Co in fcc Rh (at the Σ3 (111)[1-10] coherent twin STGB), substituting for Rh, 5.33 solute atoms per nm² by r2SCAN + Landauer transport (remark: this method missed its lab check on pure metals' clean boundaries; what a magnetic solute adds depends strongly on the functional; may not be converged) → specific resistance, ↑ spin channel only 0.730 fΩ m², specific resistance for spin-down electrons 0.531 fΩ m²
Mn substituting for Al at the Σ3 (112)[1-10] symmetric tilt grain boundary in L12 Al3Sc, 1.22 solute atoms per nm² by PBEsol + Landauer transport (remark: the same calculation in r2SCAN missed its lab check on pure metals' clean boundaries; what a magnetic solute adds depends strongly on the functional; may not be converged) → specific resistance, ↑ spin channel only 3.78 fΩ m², specific resistance for spin-down electrons 3.48 fΩ m²